Simulation summary

Calculations on an interstitial Li atom complexed with a Sn atom occupying a Hf lattice site in monoclinic hafnium dioxide (charge +1, atom: Sn with 7 O at 2.05 to 2.53 Å and 1 Li at 2.41 Å, part of the defect) with r2SCAN yield a Sn Bader charge q (ground state) of 2.52 e.

Calculations on lone tin adatom on suspended monolayer 1H-MoSe2 with one oxygen dopant replacing an Se atom of the upper face (adsorbed from below) with r2SCAN+rVV10 yield a Bader charge of Sn of 0.26 e, a Hirshfeld magnetic moment of Sn of 1.36 Bohr magnetons, a net magnetic moment (spin) of 2 Bohr magnetons and a nearest-neighbor Sn–Se distance of 2.63 Å.

Calculations on a Sn atom (in C4H13N2OSn; bonded to 2 N and O, and to 2 O of the surface) of the adsorbed product of the step O-Sn(NMe2)3* + H2O → O-Sn(NMe2)2(OH)* + HNMe2 (earlier: Sn(NMe2)4 binds at O-H and loses NMe2 as HNMe2) on hydroxylated w-ZnO(0001) with a bridging OH coverage of 5.6 nm⁻² (areal coverage of 0.92 per square nanometer) with r2SCAN on r2SCAN+rVV10 geometries (remark: the slab has an unscreened polarization field; the product may have lower forms) yield a ground-state q_Bader(Sn) of 2.29 e, a Q_Bader of Sn (final state, incl. core-hole charge) of 2.51 e and a number of electrons gained by the adsorbate on core-hole formation from Bader analysis, which overestimates the charge transfer of 0.37.